Calculated properties

r²SCAN predicts that MgZn2N2 in P-3m1 has a r2SCAN gap without the coupling of 0.69 eV.
r²SCAN predicts that ordered RbMg$_{0.5}$Cd$_{0.5}$Cl$_{3}$ in #166 has a r2SCAN gap without the coupling of 4.36 eV.
r²SCAN gives K$_{3}$AgGe$_{4}$ in #59 a r2SCAN gap without the coupling of 1.08 eV.
r²SCAN predicts that K2As3 in Fmmm has a r2SCAN gap without the coupling of 0.63 eV.